Computed values

hybrid DFT (HSE06) gives SnPbGe4S2Te4 (Cm) (+3% biaxial strain in the (001) plane, other dimensions held) a lowest optical-branch frequency at the BZ center (negative for an imaginary mode) of 34.07 1/cm. DFT (PBEsol) predicts that CsSiH2 (C2) (remark: doubtful) has an electron band mass of 0.51 mₑ. r2SCAN+D3(BJ)-ATM gives rhombohedral Zn2AlGa3O8 (R-3m) a lowest optical-branch frequency at the BZ center (negative for an imaginary mode) of 134.4 1/cm, an average high-frequency dielectric constant of 3.673, a directionally averaged long-wavelength refractive index of 1.916 and a ne − no of -0.021. rVV10 gives Sn3CdO4 (Amm2) (on the lattice of Sn3ZnO4) a D(E) averaged from about 0.2 eV below to about 0.2 eV above EF of 0.049 states/eV per atom. DFT (PBEsol) predicts that tetragonal Ta3RhPt2 (P4/mmm) has a lowest optical-branch frequency at the BZ center (negative for an imaginary mode) of 73.13 1/cm, an ab-plane electron-phonon resistivity at 300 K of 14.17 μΩ·cm, a c-axis resistivity due to electron-phonon scattering at 300 K of 19.29 μΩ·cm, an EPC constant λ of 0.515 and an electronic MFP λe (T = 300 K) of 6.418 nm. DFT (r2SCAN) gives orthorhombic Rb2AsPSe6 (Imm2) a mean atomic volume of 32 Å³ per atom. DFT (LDA) predicts that orthorhombic Al3P2As (Imm2) has a longitudinal acoustic velocity (polycrystalline average) of 7.090 km s⁻¹, a polycrystalline transverse sound velocity of 3.950 km s⁻¹ and a Debye temperature from elastic constants of 476.0 K. WC predicts that trigonal Sr2CaMg6N6 (P-31m) has a mean atomic volume of 14 Å³ per atom. DFT (PBEsol) predicts that orthorhombic Mg2InSc3Cu6 (Immm) has a D(E) averaged from about 0.4 eV below to about 0.4 eV above EF of 0.555 states/eV per atom, a Hill-averaged shear modulus GH of 44.18 GPa, an E_Hill of 114.9 GPa, a frequency of the highest optical mode at Γ in the computed cell of 285.0 1/cm, an E_mix (ref. MgScCu2 and InScCu2, both Fm-3m) of 2.356 meV/atom and a νH of 0.300. DFT (PBEsol) predicts that Rb5CuSb2 (R-3m) has a formation energy of -0.3 eV atom⁻¹. DFT (r2SCAN) gives tetragonal La2Mn2O3Te2 (I4/mmm) (-2.4% (100) biaxial strain) a magnetic moment per atom of 0.0 Bohr magnetons per atom. hybrid DFT (HSE06) predicts that L21 MnCo2Al (+2.4% (111) biaxial strain) has a magnetic moment per atom of 1.9 Bohr magnetons per atom. In experiments on unstrained MnCo2Al (Fm-3m), the saturation moment per atom is 1 μB.